Computed values

DFT-PBEsol predicts that Ga2AlPAs2 in Pm (-2% biaxial strain in the (001) plane) has a lattice constant a of 6.713 Å, a lattice constant b of 3.880 Å, a lattice constant c of 9.788 Å, a density of 4.523 g/cm³, a mean distance to the nearest neighbour of 2.383 Å and a shortest distance from Al to its first shell of neighbours of 2.369 Å.

DFT-r2SCAN predicts that ordered Mg₀.₂₅Zn₀.₇₅Te in Amm2 ((001) plane strained biaxially by +0.75%) has a lattice constant a of 4.412 Å, a lattice constant b of 8.838 Å, a lattice constant c of 12.32 Å, a density of 5.054 g/cm³, a mean distance to the nearest neighbour of 2.671 Å and a shortest distance from Zn to its first shell of neighbours of 2.647 Å.

DFT-PBEsol gives Co1 Mn1 S1 in F4̄3m a lattice constant a of 5.348 Å, a density of 6.337 g/cm³ and a mean distance to the nearest neighbour of 2.316 Å.

r2SCAN+rVV10 predicts that ordered In₂S₁.₅Te₁.₅ in C2/m ((100) plane strained biaxially by -1%) has a lattice constant a of 20.18 Å, a lattice constant b of 3.925 Å, a lattice constant c of 6.992 Å, a density of 5.653 g/cm³, a mean distance to the nearest neighbour of 2.660 Å and a shortest distance from Te to its first shell of neighbours of 2.796 Å.